Simulation summary

[transition-state theory on optB88-vdW//r2SCAN+rVV10] bare TiN(100), MoCl5 adsorbed on a full inhibitor layer of 1-hexyne (bound by BuCCH → C6H9* + ½ H2; 5.6 per nm²), 1.78 nm² cell, gas at 10 Pa (remark: not checked against measurements; it binds more strongly between the inhibitors; the adsorbed precursor is ionized, so this holds only at about one per cell; with estimated vibrations): base-10 logarithm of the equilibrium fractional coverage of the intact adsorbate at 400 °C, without reactions = -4.8
[transition-state theory on r2SCAN+rVV10] SiOCH, modeled as methylated amorphous SiO2 with 2.8 Si-CH3 and 1.4 OH per nm², reaction O-H* + RuCpEt(CO)2 → O-Ru(C5H5)(CO)2* + C2H6 (RuCpEt(CO)2 = dicarbonyl(cyclopentadienyl)(ethyl)ruthenium), 10 Pa gas pressure, 1.45 nm² cell (remark: this method missed its lab check on sticking probabilities; a lower path may exist; one patch of a glass that a learned potential made; the slab may have a lower form; with estimated vibrations): log10 of the pre-exponential factor for the reaction from the adsorbed state in s⁻¹ at 250 °C = 13.1, log10 of the rate constant from the adsorbed state in s⁻¹ at 250 °C = -1.5